Relaxed structures from a DFT study of interstitial O near the interface of amorphous HfO2 on amorphous In3GaZn2O8

They can include metastable forms and reference structures, such as a clean host or a free molecule. Learned potentials proposed many of the starting structures, and made any amorphous part.

A periodic cell (Ga10Hf40In30O161Zn20), relaxed in r2SCAN:
261
Lattice="11 0 0 0 11 0 0 0 26.6804" pbc="T T T"
O 7.921 0.936 0.006
O 4.449 5.496 0.289
In 1.361 9.578 0.253
O 3.124 7.632 0.399
O 5.11 0.034 0.546
Ga 0.862 4.08 0.749
O 10.577 5.445 0.895
In 9.655 1.8 0.983
O 3.218 8.974 0.952
Zn 5.083 1.919 1.055
O 0.255 7.956 1.196
O 6.995 5.26 1.448
Zn 6.835 7.332 1.387
O 8.778 7.301 1.548
O 7.341 9.624 1.505
O 0.579 2.645 1.941
In 9.518 9.328 1.863
O 1.942 5.037 2.007
In 3.702 6.365 2.054
In 4.943 9.591 2.089
O 0.682 10.366 2.097
Zn 7.225 0.461 2.191
In 1.922 1.046 2.193
In 8.893 5.271 2.321
O 3.638 2.252 2.438
Ga 0.744 6.508 2.351
O 9.206 0.379 2.484
O 6.431 2.278 2.523
Zn 5.961 4.111 2.553
O 5.322 7.601 2.727
O 9.144 3.207 2.762
O 3.199 10.54 3.105
O 2.163 7.337 3.213
Zn 3.028 3.828 3.374
O 4.624 5.019 3.531
O 10.531 5.925 3.631
O 5.872 10.793 3.605
In 1.633 9.238 3.681
Zn 4.366 0.989 3.885
O 10.239 9.067 3.91
Zn 7.785 2.409 3.983
In 10.985 3.486 3.994
O 7.902 5.635 4.237
O 0.708 1.377 4.28
In 10.016 0.127 4.495
In 5.756 6.614 4.669
In 9.24 7.362 4.694
O 7.272 8.116 4.838
O 1.853 3.972 4.851
O 8.093 0.715 4.989
In 6.697 9.97 5.359
O 3.542 1.46 5.516
O 7.042 3.107 5.672
O 9.784 3.703 5.656
O 3.849 6.942 5.692
O 1.854 9.25 5.749
Ga 8.07 4.669 5.864
In 1.566 1.273 6.232
In 2.621 5.31 6.255
O 4.761 9.747 6.329
O 6.312 5.529 6.364
O 10.723 0.076 6.51
Ga 3.375 8.5 6.544
O 9.883 7.965 6.567
Ga 4.267 0.448 6.898
Zn 5.49 3.595 6.874
In 7.649 1.457 6.973
Zn 0.329 9.193 6.961
O 7.498 10.376 7.235
O 5.588 1.586 7.431
O 3.827 4.255 7.52
O 8.802 5.341 7.462
O 1.006 5.579 7.479
In 10.572 4.02 7.679
O 2.73 0.33 7.875
O 0.864 2.313 7.936
Ga 9.134 7.08 7.954
O 9.096 2.346 8.098
Zn 6.365 6.073 8.177
O 2.874 8.112 8.285
In 10.337 0.591 8.554
O 6.338 4.091 8.805
O 7.524 7.579 8.758
O 0.506 9.766 8.855
Zn 1.466 6.753 8.984
In 7.031 9.701 9.116
O 10.406 7.039 9.293
Zn 5.424 1.327 9.437
Zn 2.131 1.975 9.368
In 2.646 9.833 9.504
In 4.32 4.472 9.573
O 4.968 10.396 9.597
O 7.294 1.203 9.714
O 9.066 10.04 9.74
In 8.02 3.369 9.758
O 10.047 4.261 9.806
O 5.273 6.439 9.824
O 3.991 2.454 9.896
O 2.646 5.656 10.236
Ga 10.516 8.81 10.258
O 10.448 1.216 10.511
O 2.314 0.475 10.732
O 1.333 8.015 10.713
Ga 9.797 5.923 10.786
In 7.004 7.076 11.007
In 3.749 7.222 11.076
O 1.655 2.977 11.198
O 8 5.269 11.168
O 6.641 9.106 11.181
In 8.552 0.574 11.256
O 9.158 7.672 11.339
In 10.608 3.046 11.593
O 3.533 9.173 11.597
Ga 5.141 10.141 11.569
O 8.499 2.701 11.768
Zn 0.772 0.392 11.85
In 3.559 1.932 11.942
O 4.053 4.086 12.091
In 2.028 4.807 12.114
O 10.809 9.701 12.079
O 5.43 0.902 12.234
O 10.867 5.255 12.183
O 5.374 6.778 12.532
In 1.34 8.352 12.791
Zn 8.045 4.222 12.898
O 8.079 10.713 13.05
O 10.8 1.508 13.148
In 9.127 8.805 13.106
O 2.569 6.596 13.208
Ga 4.979 5.119 13.259
O 2.588 0.993 13.565
O 5.196 9.861 13.672
O 6.39 4.104 13.79
O 10.702 7.516 13.885
O 1.209 3.927 13.958
Zn 5.858 8.055 13.977
O 7.711 7.699 14.057
Hf 6.351 0.425 14.219
Zn 3.367 10.37 14.336
O 9.189 4.603 14.409
Hf 10.967 5.598 14.38
Zn 9.753 0.712 14.665
Hf 1.157 2.03 14.689
O 2.229 8.774 14.685
O 4.306 5.296 14.998
O 5.184 1.932 15.079
Hf 3.127 6.987 15.347
O 8.062 0.424 15.408
O 0.458 10.94 15.373
Zn 8.274 6.71 15.554
O 10.401 2.418 15.662
O 4.886 7.975 15.662
Hf 5.805 3.894 15.76
O 1.475 5.912 15.838
O 2.438 2.382 16.224
O 5.828 10.76 16.17
O 9.986 5.956 16.26
O 3.09 10.726 16.288
O 7.468 2.798 16.374
Hf 9.234 3.868 16.423
O 6.943 5.444 16.372
Hf 1.341 9.739 16.661
Hf 4.322 1.207 16.837
O 7.63 7.939 17.035
Hf 5.802 8.932 17.192
Hf 7.776 0.914 17.327
O 4.646 3.399 17.334
O 2.499 7.828 17.294
O 10.791 8.29 17.361
O 0.113 4.097 17.589
Hf 0.629 6.417 17.654
O 9.472 10.682 17.662
Hf 1.994 3.303 17.915
O 8.605 4.64 18.214
O 5.921 1.262 18.305
O 9.213 2.065 18.273
Hf 7.061 6.019 18.34
Hf 9.03 8.804 18.322
O 5.294 7.384 18.415
O 4.474 9.891 18.518
O 7.213 10.021 18.509
O 1.271 10.664 18.472
O 3.341 1.868 18.668
O 2.164 5.175 18.699
O 0.866 2.121 19.129
Hf 10.459 0.551 19.248
O 5.961 4.817 19.34
Hf 3.571 8.138 19.338
Hf 5.228 2.994 19.419
Hf 10.029 3.667 19.433
O 10.657 5.865 19.495
O 8.329 7.187 19.483
O 1.456 7.711 19.728
O 10.007 9.469 19.982
Hf 5.881 10.69 20.022
Hf 2.477 0.65 20.077
O 6.809 2.415 20.49
Hf 1.51 5.769 20.621
O 3.605 6.561 20.609
O 4.492 1.007 20.72
O 9.8 1.941 20.737
O 8.702 4.494 20.733
O 2.696 9.683 20.732
O 5.076 9.039 20.92
O 0.617 0.165 21.014
O 0.476 3.984 21.026
O 4.242 3.659 21.082
Hf 9.286 6.34 21.129
Hf 0.679 9.05 21.193
O 7.322 10.659 21.362
O 2.279 1.902 21.707
O 0.089 6.969 21.883
Hf 7.495 3.434 21.986
Hf 0.313 2.143 22.088
Hf 4.403 5.459 22.144
O 8.02 7.607 22.089
O 6.421 5.166 22.343
O 2.255 5.612 22.496
Hf 4.14 2.113 22.622
Hf 3.879 9.126 22.584
Hf 8.121 9.526 22.68
O 1.936 8.541 22.836
O 10.143 9.399 22.773
O 4.146 0.022 23.132
O 8.881 5.346 23.084
O 6.17 2.333 23.233
O 4.748 7.319 23.225
O 8.846 2.604 23.346
O 4.043 4.019 23.544
O 0.549 0.666 23.747
O 0.426 3.241 23.817
Hf 7.291 6.546 23.776
Hf 1.379 6.81 23.826
O 7.185 8.614 24.276
O 8.534 10.929 24.259
O 3.213 1.852 24.55
Hf 9.726 4.183 24.559
Hf 10.408 10.236 24.64
Hf 7.428 1.754 24.759
O 3.788 9.16 24.837
O 6.093 0.167 24.933
O 5.803 5.734 24.93
O 10.942 5.894 24.907
O 2.851 6.133 24.978
O 0.508 8.499 25.232
Hf 4.102 0.086 25.303
Hf 1.189 1.855 25.298
Hf 3.877 4.166 25.519
O 8.415 6.294 25.477
Hf 4.501 7.283 25.456
O 8.07 3.529 25.572
O 5.403 2.952 26.141
Hf 7.202 9.859 26.095
O 10.616 3.054 26.216
O 9.211 9.151 26.217
O 10.892 0.423 26.251
O 2.168 3.488 26.279
Zn 6.692 4.656 26.333
Hf 10.019 7.135 26.331
O 2.396 0.465 26.541
O 5.902 8.266 26.596

A periodic cell (Ga10Hf40In30O161Zn20), relaxed in r2SCAN:
261
Lattice="11 0 0 0 11 0 0 0 26.6804" pbc="T T T"
O 2.577 7.912 0.193
In 1.312 9.569 0.245
O 4.257 5.691 0.34
O 5.074 10.981 0.544
Ga 0.85 4.084 0.738
O 3.844 8.25 0.838
O 10.556 5.451 0.885
In 9.669 1.785 0.971
Zn 5.067 1.87 1.059
O 0.118 7.989 1.204
Zn 6.792 7.259 1.342
O 6.962 5.208 1.421
O 8.715 7.273 1.55
O 7.281 9.643 1.496
O 0.587 2.634 1.925
In 9.448 9.292 1.876
O 1.912 5.058 2.016
In 1.944 1.029 2.136
In 5.009 9.588 2.144
O 0.713 10.36 2.092
Zn 7.238 0.479 2.173
In 3.683 6.439 2.172
In 8.86 5.257 2.325
Ga 0.687 6.524 2.306
O 9.212 0.353 2.47
O 3.632 2.225 2.461
O 6.428 2.26 2.517
Zn 5.908 4.081 2.521
O 9.145 3.195 2.763
O 5.409 7.59 2.8
O 3.224 10.45 3.024
O 2.099 7.398 3.149
Zn 3.003 3.829 3.345
O 4.609 5.006 3.534
O 10.512 5.932 3.62
O 5.888 10.807 3.647
In 1.589 9.273 3.721
Zn 4.338 0.946 3.885
O 10.235 9.073 3.917
Zn 7.77 2.407 3.984
In 10.987 3.47 3.986
O 7.893 5.622 4.247
O 0.714 1.355 4.274
In 10.009 0.131 4.498
In 5.8 6.596 4.696
In 9.261 7.348 4.711
O 1.851 3.956 4.848
O 7.309 8.104 4.916
O 8.098 0.719 4.997
In 6.714 9.963 5.385
O 3.525 1.405 5.514
O 7.043 3.101 5.678
O 9.793 3.697 5.654
O 3.839 6.927 5.658
O 1.867 9.253 5.765
Ga 8.079 4.655 5.872
In 1.559 1.261 6.239
In 2.626 5.288 6.256
O 4.773 9.724 6.344
O 6.314 5.511 6.387
O 10.724 0.066 6.514
Ga 3.387 8.477 6.544
O 9.916 7.947 6.579
Ga 4.265 0.424 6.91
Zn 5.494 3.587 6.886
In 7.649 1.457 6.983
Zn 0.34 9.189 6.979
O 7.518 10.379 7.252
O 5.583 1.573 7.427
O 3.827 4.24 7.528
O 8.811 5.335 7.464
O 1.012 5.567 7.478
In 10.579 4.012 7.683
O 2.729 0.319 7.888
O 0.867 2.305 7.94
Ga 9.144 7.074 7.96
O 9.101 2.345 8.099
Zn 6.378 6.061 8.198
O 2.876 8.098 8.282
In 10.334 0.583 8.559
O 6.341 4.077 8.813
O 7.534 7.572 8.763
O 0.51 9.763 8.866
Zn 1.472 6.741 8.986
In 7.037 9.691 9.124
O 10.415 7.03 9.299
Zn 5.431 1.32 9.439
Zn 2.136 1.96 9.37
In 2.65 9.818 9.513
In 4.322 4.464 9.583
O 4.977 10.387 9.598
O 7.3 1.2 9.715
O 9.07 10.033 9.746
In 8.026 3.362 9.765
O 10.051 4.255 9.809
O 5.279 6.43 9.834
O 3.995 2.444 9.896
O 2.649 5.65 10.238
Ga 10.521 8.803 10.264
O 10.452 1.211 10.513
O 2.321 0.465 10.736
O 1.343 8.014 10.714
Ga 9.801 5.916 10.79
In 7.01 7.069 11.021
In 3.753 7.211 11.09
O 1.659 2.969 11.197
O 8.004 5.262 11.172
O 6.646 9.099 11.186
In 8.557 0.569 11.261
O 9.164 7.665 11.342
In 10.613 3.039 11.598
O 3.542 9.166 11.597
Ga 5.148 10.135 11.572
O 8.504 2.694 11.773
Zn 0.777 0.385 11.852
In 3.563 1.925 11.942
O 4.058 4.082 12.086
In 2.031 4.798 12.115
O 10.813 9.695 12.081
O 5.436 0.898 12.233
O 10.871 5.249 12.185
O 5.38 6.773 12.539
In 1.343 8.345 12.793
Zn 8.045 4.213 12.902
O 10.803 1.5 13.147
In 9.132 8.8 13.11
O 8.082 10.706 13.052
O 2.578 6.591 13.201
Ga 4.981 5.112 13.261
O 2.591 0.986 13.562
O 5.202 9.859 13.674
O 6.389 4.095 13.79
O 10.706 7.508 13.885
O 1.212 3.919 13.956
Zn 5.864 8.052 13.982
O 7.715 7.688 14.052
Hf 6.353 0.426 14.221
Zn 3.373 10.365 14.335
O 9.193 4.592 14.408
Hf 10.969 5.589 14.38
Zn 9.758 0.703 14.669
Hf 1.161 2.021 14.687
O 2.235 8.768 14.681
O 4.305 5.292 14.997
O 5.181 1.929 15.079
Hf 3.128 6.983 15.349
O 8.064 0.425 15.405
O 0.463 10.931 15.371
Zn 8.275 6.705 15.553
O 10.408 2.413 15.659
O 4.887 7.972 15.663
Hf 5.802 3.891 15.763
O 1.476 5.904 15.834
O 2.442 2.374 16.22
O 5.833 10.764 16.173
O 9.986 5.951 16.257
O 3.095 10.723 16.284
O 7.465 2.796 16.369
Hf 9.236 3.857 16.423
O 6.939 5.445 16.366
Hf 1.349 9.73 16.66
Hf 4.323 1.206 16.841
O 7.628 7.937 17.031
Hf 5.799 8.933 17.192
Hf 7.774 0.912 17.323
O 4.637 3.399 17.332
O 2.496 7.824 17.285
O 10.789 8.286 17.359
O 0.116 4.098 17.587
Hf 0.627 6.414 17.65
O 9.47 10.679 17.655
Hf 1.999 3.303 17.907
O 9.22 2.07 18.248
O 8.602 4.638 18.208
O 5.926 1.272 18.313
Hf 7.063 6.021 18.333
Hf 9.03 8.801 18.319
O 5.293 7.388 18.418
O 4.469 9.897 18.513
O 7.21 10.02 18.501
O 1.277 10.655 18.468
O 3.342 1.869 18.666
O 2.173 5.174 18.7
O 0.874 2.118 19.116
Hf 10.467 0.55 19.23
O 5.952 4.825 19.32
Hf 5.22 3.008 19.431
Hf 10.023 3.666 19.427
Hf 3.582 8.139 19.353
O 10.655 5.863 19.492
O 8.334 7.184 19.477
O 1.461 7.709 19.723
O 10.001 9.467 19.984
Hf 5.876 10.701 20.01
Hf 2.482 0.652 20.075
O 6.802 2.462 20.502
Hf 1.5 5.761 20.608
O 4.496 1.027 20.715
O 9.806 1.925 20.704
O 8.697 4.495 20.729
O 3.601 6.582 20.652
O 2.708 9.685 20.73
O 5.086 9.043 20.909
O 0.622 0.163 21.002
O 0.459 3.974 21.02
O 4.244 3.683 21.105
Hf 9.266 6.339 21.141
Hf 0.697 9.052 21.181
O 7.334 10.695 21.323
O 2.276 1.9 21.706
O 0.078 6.968 21.88
Hf 7.468 3.488 22.002
Hf 0.298 2.133 22.074
O 7.982 7.598 22.064
Hf 4.35 5.473 22.213
O 6.365 5.188 22.366
O 2.206 5.581 22.484
Hf 4.136 2.116 22.621
Hf 3.919 9.11 22.595
Hf 8.165 9.523 22.589
O 10.18 9.395 22.741
O 1.965 8.527 22.83
O 4.187 0.017 23.111
O 8.797 5.352 23.091
O 4.854 7.345 23.247
O 6.178 2.347 23.251
O 8.883 2.605 23.277
O 4.009 3.989 23.577
O 0.54 0.663 23.732
O 0.433 3.232 23.811
Hf 7.152 6.611 23.788
Hf 1.327 6.814 23.798
O 7.229 8.695 24.188
O 8.563 10.94 24.195
O 3.175 1.8 24.534
Hf 9.717 4.181 24.513
Hf 10.408 10.223 24.613
Hf 7.497 1.716 24.694
O 3.815 9.191 24.84
O 6.109 0.209 24.944
O 10.903 5.876 24.901
O 2.854 6.16 24.873
O 5.684 5.72 24.997
O 0.421 8.455 25.183
Hf 4.119 0.103 25.279
Hf 1.189 1.859 25.273
O 8.063 3.511 25.506
Hf 3.861 4.276 25.544
O 8.335 6.323 25.464
Hf 4.392 7.348 25.629
Hf 7.217 9.848 26.05
O 10.921 0.401 26.235
O 10.604 3.05 26.203
O 9.194 9.172 26.216
O 5.304 3.073 26.281
O 2.162 3.5 26.268
Zn 6.728 4.646 26.282
Hf 9.955 7.129 26.302
O 6.128 8.157 26.425
O 2.423 0.388 26.569
O 7.95 0.95 26.658

A periodic cell (Ga10Hf40In30O161Zn20, charge -1, net moment 1 μB), relaxed in r2SCAN:
261
Lattice="11 0 0 0 11 0 0 0 26.6804" pbc="T T T"
O 7.887 0.955 0.047
In 1.762 9.116 0.228
O 4.269 5.605 0.328
O 5.065 10.986 0.514
Ga 0.883 4.079 0.746
In 9.635 1.854 0.946
O 10.537 5.41 0.916
O 3.61 8.336 0.891
Zn 5.168 1.858 1.058
O 0.321 7.831 1.148
Zn 6.89 7.392 1.439
O 6.996 5.287 1.459
O 7.284 9.617 1.527
O 8.83 7.341 1.605
In 9.628 9.383 1.785
In 1.94 0.93 1.88
O 0.612 2.591 1.921
O 0.752 10.205 1.876
O 1.939 5.055 2
In 3.678 6.501 2.118
In 4.924 9.531 2.053
Zn 7.244 0.427 2.249
In 8.895 5.267 2.336
O 3.612 2.173 2.352
Ga 0.713 6.461 2.381
O 9.241 0.382 2.469
O 6.438 2.286 2.534
Zn 5.926 4.123 2.508
O 9.157 3.195 2.76
O 5.415 7.573 2.823
O 3.155 10.467 2.981
Zn 3.017 3.786 3.259
O 2.099 7.344 3.271
O 4.584 5.005 3.502
O 5.808 10.771 3.595
O 10.51 5.921 3.67
In 1.565 9.268 3.679
Zn 4.251 0.927 3.829
O 10.277 9.09 3.887
Zn 7.773 2.426 3.977
In 0.006 3.376 3.978
O 7.892 5.617 4.246
O 0.672 1.292 4.296
In 9.961 0.115 4.514
In 5.783 6.575 4.685
In 9.251 7.378 4.663
O 1.871 3.927 4.785
O 7.302 8.095 4.934
O 8.037 0.698 4.965
In 6.654 9.952 5.338
O 3.504 1.38 5.498
O 9.799 3.663 5.642
O 7.056 3.097 5.683
O 3.84 6.913 5.686
O 1.856 9.3 5.75
Ga 8.097 4.651 5.859
In 1.539 1.176 6.23
In 2.616 5.258 6.198
O 4.75 9.713 6.343
O 6.318 5.502 6.381
O 10.664 0.033 6.534
Ga 3.356 8.473 6.524
O 9.916 7.929 6.555
Ga 4.259 0.422 6.891
Zn 5.496 3.59 6.868
In 7.636 1.436 6.966
Zn 0.33 9.172 6.972
O 7.471 10.363 7.223
O 5.571 1.573 7.42
O 3.822 4.233 7.5
O 8.818 5.313 7.46
O 1.023 5.529 7.462
In 10.581 3.982 7.667
O 2.735 0.308 7.894
O 0.854 2.263 7.929
Ga 9.146 7.056 7.937
O 9.083 2.329 8.095
Zn 6.369 6.06 8.185
O 2.846 8.095 8.266
In 10.319 0.573 8.567
O 6.333 4.077 8.812
O 7.539 7.558 8.755
O 0.505 9.754 8.865
Zn 1.472 6.722 8.959
In 7.029 9.679 9.105
O 10.417 7.018 9.283
Zn 5.418 1.311 9.425
Zn 2.134 1.94 9.355
In 2.646 9.804 9.512
In 4.309 4.461 9.551
O 4.973 10.379 9.6
O 7.287 1.194 9.716
O 9.059 10.024 9.739
In 8.019 3.354 9.758
O 10.049 4.239 9.803
O 5.27 6.431 9.826
O 3.987 2.442 9.891
O 2.644 5.64 10.23
Ga 10.519 8.791 10.256
O 10.436 1.2 10.522
O 2.314 0.454 10.738
O 1.34 8.002 10.712
Ga 9.803 5.905 10.778
In 7.007 7.061 11.009
In 3.747 7.196 11.096
O 1.652 2.959 11.192
O 8.005 5.256 11.169
O 6.65 9.092 11.177
In 8.537 0.559 11.261
O 9.168 7.657 11.332
In 10.605 3.03 11.6
O 3.544 9.156 11.593
Ga 5.15 10.127 11.572
O 8.494 2.689 11.773
Zn 0.77 0.383 11.855
In 3.559 1.921 11.937
O 4.052 4.074 12.095
In 2.027 4.788 12.111
O 10.81 9.689 12.075
O 5.432 0.892 12.234
O 10.868 5.24 12.18
O 5.384 6.767 12.537
In 1.345 8.342 12.788
Zn 8.049 4.213 12.907
In 9.132 8.792 13.102
O 8.079 10.697 13.056
O 10.807 1.501 13.156
O 2.581 6.585 13.19
Ga 4.977 5.108 13.266
O 2.598 0.991 13.567
O 5.207 9.853 13.672
O 6.394 4.103 13.797
O 10.708 7.504 13.878
O 1.216 3.917 13.957
Zn 5.866 8.045 13.987
O 7.718 7.686 14.055
Hf 6.353 0.426 14.229
Zn 3.379 10.367 14.338
O 9.202 4.584 14.413
Hf 10.973 5.587 14.383
Zn 9.766 0.708 14.682
Hf 1.17 2.022 14.701
O 2.243 8.769 14.669
O 4.309 5.299 15.002
O 5.194 1.937 15.088
O 8.065 0.446 15.409
Hf 3.129 6.992 15.355
O 0.469 10.931 15.375
Zn 8.285 6.72 15.568
O 10.419 2.416 15.674
O 4.893 7.975 15.67
Hf 5.814 3.904 15.774
O 1.48 5.908 15.835
O 2.444 2.387 16.232
O 5.832 10.763 16.171
O 9.993 5.957 16.257
O 3.101 10.731 16.282
O 7.477 2.814 16.383
Hf 9.252 3.868 16.441
O 6.943 5.463 16.375
Hf 1.358 9.736 16.676
Hf 4.331 1.213 16.849
O 7.641 7.954 17.039
Hf 5.805 8.939 17.203
Hf 7.788 0.931 17.336
O 4.643 3.408 17.335
O 2.492 7.835 17.275
O 10.794 8.297 17.368
O 0.128 4.114 17.598
Hf 0.64 6.423 17.666
O 9.479 10.699 17.665
Hf 2.013 3.323 17.926
O 8.617 4.661 18.22
O 5.941 1.28 18.312
O 9.229 2.091 18.265
Hf 7.075 6.04 18.345
Hf 9.044 8.819 18.339
O 5.304 7.402 18.429
O 4.477 9.91 18.521
O 7.22 10.032 18.509
O 1.291 10.68 18.466
O 3.356 1.877 18.67
O 2.175 5.198 18.71
O 0.887 2.138 19.127
Hf 10.48 0.57 19.244
O 5.966 4.831 19.31
Hf 5.239 3.015 19.439
Hf 3.594 8.155 19.392
Hf 10.037 3.695 19.453
O 10.66 5.889 19.5
O 8.332 7.212 19.497
O 1.483 7.739 19.739
O 10.03 9.495 19.984
Hf 5.894 10.694 20.026
Hf 2.499 0.654 20.08
O 6.825 2.476 20.507
Hf 1.499 5.806 20.643
O 4.522 1.032 20.711
O 9.823 1.948 20.726
O 3.625 6.582 20.653
O 8.717 4.522 20.754
O 2.713 9.701 20.755
O 5.085 9.041 20.917
O 0.641 0.189 21.005
O 0.483 3.998 21.028
O 4.263 3.693 21.101
Hf 9.268 6.383 21.172
Hf 0.693 9.072 21.24
O 7.333 10.691 21.354
O 2.304 1.919 21.698
O 0.069 7.032 21.875
Hf 7.479 3.506 22.019
Hf 0.336 2.14 22.077
O 8.003 7.654 22.1
Hf 4.354 5.486 22.236
O 6.383 5.215 22.36
O 2.215 5.649 22.5
Hf 4.168 2.117 22.61
Hf 3.927 9.117 22.627
Hf 8.179 9.579 22.674
O 10.18 9.498 22.767
O 1.986 8.544 22.866
O 4.158 0.041 23.104
O 8.81 5.395 23.114
O 6.19 2.354 23.25
O 8.852 2.656 23.336
O 4.846 7.333 23.275
O 4.083 3.964 23.567
O 0.604 0.68 23.73
O 0.452 3.249 23.806
Hf 7.186 6.624 23.805
Hf 1.416 6.859 23.957
O 7.259 8.686 24.266
O 8.554 10.992 24.264
Hf 9.742 4.202 24.537
O 3.254 1.872 24.583
O 3.041 5.792 24.714
Hf 10.418 10.317 24.71
Hf 7.444 1.774 24.785
O 3.934 9.199 24.826
O 6.122 0.202 24.93
O 10.926 5.89 24.915
O 5.755 5.697 25.007
O 0.282 8.523 25.162
Hf 4.136 0.114 25.265
Hf 1.184 1.902 25.266
O 8.358 6.316 25.507
O 8.159 3.518 25.626
Hf 3.985 4.086 25.568
Hf 4.404 7.289 25.64
O 2.303 7.359 25.732
Hf 7.19 9.863 26.105
O 10.824 0.621 26.214
O 5.534 2.943 26.187
O 10.673 3.155 26.2
Zn 6.875 4.775 26.306
Hf 9.996 7.147 26.326
O 9.188 9.219 26.298
O 2.365 0.219 26.449
O 2.256 3.413 26.362
O 6.052 8.163 26.504
